DFT results

The reaction Si-N + H2 → Si-H + H-N of one molecule with one Si-N bond in glassy Si4O5N2 (cleavage of one 1.8 Å bond selected for a low-lying TS, attacked Si coordinated to 3 N and 1 O, departing N to 3 Si at 88° and 129° relative to the cleaved bond) was studied in transition-state theory on r2SCAN+rVV10 (remark: not checked against measurements; a learned potential made the glass; no tunnelling or back reaction), where its log10 of the pre-exponential factor in s⁻¹ at 25 °C, including the zero-point contribution equals 9.5, its log₁₀ of the elementary-step rate constant in s⁻¹ once the molecule has reached the bond, at 400 °C equals -1.6, its log₁₀ k_eff (effective rate per bond in s⁻¹, equilibrium with 1 bar gas, 400 °C) equals -4.5, its log10 of the pre-exponential factor in s⁻¹ at 400 °C, including the zero-point contribution equals 9.7, its log₁₀ of the elementary-step rate constant in s⁻¹ once the molecule has reached the bond, at 900 °C equals 3.1 and its log₁₀ k_eff (effective rate per bond in s⁻¹, equilibrium with 1 bar gas, 900 °C) equals 0.2.
The reaction Na-O + NH3 → Na-NH2 + H-O of one molecule with one Na-O bond in glassy Na2Si2O5 (one representative site: d(Na–O) = 2.28 Å, attacked Na neighbors 5 O, leaving O neighbors 1 Si + 3 Na, ∠Na–O–X = 86°, 99°, 134° from this bond) was studied in transition-state theory on r2SCAN+rVV10 (remark: not checked against measurements; a learned potential made the glass; other bonds change too; includes the molecule's move from another atom, where it may react more easily; no tunnelling or back reaction), where its log10 of the pre-exponential factor in s⁻¹ at 25 °C, including the zero-point contribution equals 14.2, its log10 of the pre-exponential factor in s⁻¹ at 400 °C, including the zero-point contribution equals 13.6 and its log10 of the pre-exponential factor in s⁻¹ at 900 °C, including the zero-point contribution equals 13.5.